Task: estimate the GGA-PBEsol result for Sr2SbSnP in P21/m.
Answer: formation energy from the elements -0.79 eV per atom

Task: estimate the HSE result for ZnCu3O4 in Pmm2 (remark: doubtful: it includes the strain energy of another functional's geometry).
Answer: formation energy from the elements -0.80 eV per atom

Task: estimate the r²SCAN result for Ti2MoNi in P4/mmm.
Answer: formation energy from the elements -0.26 eV per atom

Q: What does PBEsol+D3(BJ)-ATM give for GaAlBAs3 in Imm2?
A: The formation energy from the elements is -0.06 eV per atom.

Q: What does PET-MAD-S 1.6 (machine-learned potential) give for In4Al2AsP5 in P3m1?
A: The formation energy from the elements is -0.46 eV per atom.

Q: What does LDA give for luzonite-type In0.25Ga0.75N (remark: doubtful: it includes the strain energy of another functional's geometry)?
A: The formation energy from the elements is -0.54 eV per atom.

Task: estimate the r2SCAN+D3(BJ)-ATM result for Cs2NbO3F in I4mm (remark: doubtful: it includes the strain energy of another functional's geometry).
Answer: formation energy from the elements -2.77 eV per atom

Task: estimate the LDA result for HfTi2N2 in Immm.
Answer: formation energy from the elements -1.91 eV per atom

Task: estimate the vdW-DF-cx result for CuAgCdSnS4 in I-4.
Answer: formation energy from the elements -0.49 eV per atom

Q: What does HSE give for Ag4Al in I4/m?
A: The formation energy from the elements is -0.05 eV per atom.

Q: What does GGA-PBEsol give for Pt4Zn3Al in I4/mmm?
A: The formation energy from the elements is -0.70 eV per atom.

Q: What does r²SCAN give for MgCd5Se4Te2 in P31m?
A: The formation energy from the elements is -0.80 eV per atom.

Q: What does MACE-MPA-0 (machine-learned potential) give for Ca2TiPbO6 in Fm-3m?
A: The formation energy from the elements is -2.41 eV per atom.

Q: What does MACE-MPA-0 (machine-learned potential) give for ordered Mg0.5Zn0.5PbAs2 in I-4?
A: The formation energy from the elements is -0.06 eV per atom.

Task: estimate the r²SCAN result for TaRuIrAl in Pmmm.
Answer: formation energy from the elements -0.70 eV per atom

Q: What does SevenNet-l3i5 (machine-learned potential) give for LaAlSi2 in P-3m1?
A: The formation energy from the elements is -0.53 eV per atom.

Task: estimate the GGA-PBEsol result for ordered NaLaS0.5Se1.5 in P3m1.
Answer: formation energy from the elements -1.73 eV per atom

Task: estimate the vdW-DF3-opt1 result for ScPt2Zn in I4/mmm.
Answer: formation energy from the elements -1.01 eV per atom

Task: estimate the SevenNet-l3i5 (machine-learned potential) result for MgAgSe2O6 in C2/m.
Answer: formation energy from the elements -1.03 eV per atom

Q: What does GGA-PBEsol give for YMg3Pt4Sb4 in P-43m?
A: The formation energy from the elements is -0.82 eV per atom.

Task: estimate the LAK result for CdCuTeF in P4/nmm.
Answer: formation energy from the elements -1.03 eV per atom

Q: What does GGA-PBEsol give for Cd7S4TeSe2 in Cm?
A: The formation energy from the elements is -0.57 eV per atom.

Q: What does PET-MAD-S 1.6 (machine-learned potential) give for In2GaSb3 in Cmc21?
A: The formation energy from the elements is -0.21 eV per atom.

Task: estimate the GGA-PBEsol result for Cs2TaOI4Br in I4mm.
Answer: formation energy from the elements -1.51 eV per atom

Q: What does TM give for NiAl4Si in P4/mmm?
A: The formation energy from the elements is -0.18 eV per atom.

Q: What does GGA-PBEsol give for TaPt in P4/mmm?
A: The formation energy from the elements is -0.67 eV per atom.

Task: estimate the vdW-DF2 result for Cd2SPo in I-42d.
Answer: formation energy from the elements -0.51 eV per atom

Task: estimate the BLYP result for Ti2Au2C in R-3m (remark: doubtful: it includes the strain energy of another functional's geometry).
Answer: formation energy from the elements -0.63 eV per atom

Task: estimate the vdW-DF3-opt1 result for WV2C2 in R-3m.
Answer: formation energy from the elements -0.31 eV per atom

Q: What does PET-OMat-S (machine-learned potential) give for InAlGa2P3As in Pm?
A: The formation energy from the elements is -0.39 eV per atom.

Q: What does r2SCAN+D3(BJ)-ATM give for CsNaMgO2 in C2/c?
A: The formation energy from the elements is -1.96 eV per atom.

Q: What does PET-OMat-S (machine-learned potential) give for LaSc2Zn in P4mm?
A: The formation energy from the elements is -0.11 eV per atom.